DFT results

pristine C54 TiSi₂(001), Cl atom (bonded to Al, and to Ti of the surface) of intact adsorbed AlMe2Cl, 0.64 nm⁻² coverage by r2SCAN on r2SCAN+rVV10 geometries (remark: the thin slab distorts; the surface is metastable, as it has a lower form; at best metastable, as a reacted form is lower) → Bader atomic charge q(Cl) in the electronic ground state -0.80 e, final-state Bader charge of Cl, including the core-hole charge -0.10 e, increase in the adsorbate's Bader electron population with the core hole (an overestimate of the charge transfer) 0.37
otherwise bare amorphous HfO₂ slab carrying 15.1 adsorbed HF per nm², reaction HF(g) → HF(surface, split or whole), in-plane supercell area: 1.20 nm2 by rev-vdW-DF2//r2SCAN+rVV10 (remark: not checked against measurements; a rebuilt layer, which a real surface needn't reach; one patch of a glass that a learned potential made) → mean energy change of the reaction on going from zero to this coverage -1.23 eV, mean energy change of the reaction on going from 10.0 nm⁻² to this coverage -0.93 eV
AlB2-type scandium diboride (P6/mmm) by DFT (PBEsol) → lattice parameter along the a axis 3.125 angstrom, lattice parameter c 3.486 angstrom; vs expt.: a = 3.146, c = 3.517 Å (AlB2 type)
amorphous SiO₂ with 4.1 OH per 100 Å² of surface, reaction O-H* + Ge2H6 → O-GeH3* + GeH4, supercell area 1.45 nm², p_gas = 10 Pa by transition-state theory on HSE06-D3(BJ)//r2SCAN+rVV10 (remark: r2SCAN+rVV10 missed its lab check on sticking probabilities; one patch of a glass that a learned potential made; the slab has a lower form; with estimated vibrations) → log10(net TOF / s⁻¹) at 150 °C, without competing reactions -17.9, log10(net TOF / s⁻¹) at 250 °C, without competing reactions -14.5, log10(net TOF / s⁻¹) at 350 °C, without competing reactions -12.1, log10(net TOF / s⁻¹) at 450 °C, without competing reactions -10.4
wurtzite AlN (P63mc), In on Al's site, neutral, averaged over directions by PBEsol (partly with r2SCAN force constants) + T-matrix and Boltzmann transport (remark: the same calculation in r2SCAN missed its lab check) → defect density required to reduce the lattice thermal conductivity by 10% at 300 K 2.6e+18 per cm³, defect density required to reduce the lattice thermal conductivity by 50% at 300 K 5.9e+19 per cm³
Si(100)-(2×1), with one Cl on each dimer atom, C atom (bonded to 3 H and C) of intact adsorbed BuNH2, coverage 0.85 per nm² by HSE06 ΔSCF on r2SCAN+rVV10 geometries (remark: not checked against measurements) → core-level C 1s binding-energy shift (relative to C bonded to 3 H and C in gaseous BuNH2) -0.11 eV
amorphous Al₂O₃ surface at a coverage of 7.2 F atoms per nm², surface Al atom (bonded to 2 O and F, and to Cl of the adsorbate; 1.6 Å below the adsorbate-free surface's top heavy atom) beside reacted BCl3 (split into BCl2 (on O) and Cl (on Al)), 0.90 nm⁻² coverage by HSE06 ΔSCF on r2SCAN+rVV10 geometries (remark: its lab check passed, but had no case like this; one small patch, and a learned potential made the glass; the surface is metastable, as it has a lower form; other products may be lower) → XPS chemical shift of Al 2p3/2 from the substrate component 0.17 eV
breakdown of CCHCHCCHCC already adsorbed on ruthenium (10-15) into CHCHC* and CCHCC* by r2SCAN+rVV10//rev-vdW-DF2 (remark: not checked against measurements) → Δ_rE for separately adsorbed species 0.07 eV
aqueous equilibrium [GeCl(OH)3] + Cl⁻ + H⁺ ⇌ [GeCl2(OH)2(H2O)] by DLPNO-CCSD(T)/CBS//B3LYP-D4 plus ωB97M-V/SMD solvation with no outer waters and a literature proton hydration energy (remark: not checked against measurements, and ωB97M-V/SMD's mean absolute error on binding constants is 8.1 log units) → base-10 logarithm of the equilibrium constant at 25 °C -0.2
[Ta(C₄H₅NO₄)(OH)₃] in water, distorted octahedral, singlet, ligand bound by 1 amine N and 2 carboxyl O; ligand, in any protonation state: L-aspartate by B3LYP-D4/C-PCM with no outer waters → shortest Ta–O(carboxyl) bond length 2.054 angstrom, longest bond distance between Ta and a carboxyl O of the ligand 2.097 angstrom, d(Ta–N_amine) 2.300 angstrom, length of the shortest Ta–OH bond 1.899 angstrom, largest Ta–O(hydroxido) bond distance 1.918 angstrom
CH₃N(CH)CH₂(a) → CH₃N(CH)CH(a) + H(a) on the Mo(110) facet by optB88-vdW//rev-vdW-DF2 (remark: not checked against measurements) → Δ_rE for separately adsorbed species -0.34 eV
beta-silicon nitride, gold-on-silicon substitution (Au_Si), charge 0, spin 1/2, about C1 symmetry, nucleus: Au with 4 N at 1.95 to 2.14 Å, part of the defect, 2.14 Å from the atom with the most spin by PBEsol on HSE06 geometries (remark: the ground state is unsure) → spin density integrated over the atom's Voronoi cell 0.263 electrons